First-principles data

* MnGaAlTe3Se (space group Pmn21): r2SCANh total magnetic moment per atom 0.0 μ_B/atom
* lithium scandium tungsten silicide (Li₃Sc₅W₁₂Si₁₆) (space group P1, triclinic): PBEsol total magnetic moment per atom 0.0 μ_B/atom
* Mn2Ti5N8 (space group I4/mmm): r²SCAN total magnetic moment per atom 0.5 μ_B/atom
* yttrium palladium arsenide (YPdAs) (space group Pnma, orthorhombic): r2SCAN+rVV10 total magnetic moment per atom 0.0 μ_B/atom
* AgCu₂O₄P (space group P4/n, tetragonal): r2SCAN+rVV10 total magnetic moment per atom 0.0 μ_B/atom
* GaGe2As (space group Pmn21): r²SCAN total magnetic moment per atom 0.0 μ_B/atom
* bismuth aluminum oxide (BiAlO₃) (space group Cc, monoclinic): r²SCAN total magnetic moment per atom 0.0 μ_B/atom
* BiS₅Sb₂ (space group R3̄m, rhombohedral): r2SCAN+rVV10 (remark: the magnetic order is undecided) total magnetic moment per atom 0.0 μ_B/atom